We ran HSE06 on r²SCAN geometries on an O atom (bonded to 2 In and 1 Ga; 3.40 Å from the defect) at an O vacancy (charge +2; the missing O was bonded to 2 In and 2 Zn; nearest metals Zn at 2.1 Å, In at 2.3 Å, In at 2.4 Å, Zn at 2.6 Å and Ga at 3.2 Å) in amorphous InGaZnO4 (remark: such values missed their lab check; a learned potential made the glass) and found that its ¹⁷O C_Q is 5.01 MHz. We ran r2SCAN on an O atom (bonded to 2 In and 1 Ga; 3.92 Å from the defect) at interstitial H (charge +1; as a hydroxyl; nearest metals Ga at 2.4 Å, Zn at 2.7 Å, In at 2.7 Å, Ga at 2.8 Å and In at 3.0 Å) in amorphous mixed oxide of indium, gallium and zinc in the atomic proportions 1:2:1 (remark: such values missed their lab check; a learned potential made the glass) and found that its ¹⁷O C_Q is 5.14 MHz and its η_Q is 0.63. We ran HSE06 on r²SCAN geometries on an O atom (bonded to 2 In, 1 Ga and 1 Zn; to 1 In, 1 Ga and 1 Zn without the defect; 3.18 Å from the defect) at an O vacancy (charge 0; the missing O was bonded to 2 In and 2 Zn; nearest metals Zn at 1.6 Å, Zn at 1.9 Å, In at 2.1 Å, In at 2.5 Å and Ga at 3.4 Å) in amorphous In-Ga-Zn oxide (In:Ga:Zn = 2:1:1) (remark: such values missed their lab check; a learned potential made the glass) and found that its ¹⁷O C_Q is -3.24 MHz. When an O atom (bonded to 1 In, 1 Ga and 2 Zn; 3.40 Å from the defect) at an O vacancy (charge +2; the missing O was bonded to 3 In and 1 Ga; nearest metals In at 2.3 Å, In at 2.3 Å, Ga at 2.5 Å, In at 2.6 Å and In at 3.4 Å) in amorphous mixed oxide of indium, gallium and zinc in the atomic proportions 5:1:3 is calculated with r2SCAN (remark: such values missed their lab check; a learned potential made the glass), the ¹⁷O C_Q is 3.59 MHz and the η_Q is 0.33.